## fluorinated monoclinic HfO2(001), with 7.6 bridging F per nm², then modified (added HF: 0.9 per nm²), recoil ejection of F from the surface, kick along the outward normal to the F atom, which has 1 F-Hf bond to the surface and is outermost, 1.06 nm² cell at 0 K, one trajectory after a recoil of 8.155 eV
r²SCAN molecular dynamics results
remark: the fragment may still share charge with the slab where its flight was stopped
height gained by the fluorine atom after 58.06 fs: 3.54 Å

## (111)-oriented Si slab terminated with one Cl per top atom and then given 2.6 F-for-Cl substitutions per nm², recoil ejection of F from the surface, kick along the outward normal to the F atom, which has 1 F-Si bond to the surface and lies 0.45 Å below the highest atom, 1.15 nm² cell at 0 K, one trajectory after a recoil of 6.708 eV
r²SCAN molecular dynamics results
height gained by the fluorine atom after 6.86 fs: 0.53 Å
height gained by the fluorine atom after 15.3 fs: 1.06 Å
height gained by the fluorine atom after 24.26 fs: 1.50 Å
height gained by the fluorine atom after 38.11 fs: 2.03 Å
height gained by the fluorine atom after 55.44 fs: 2.56 Å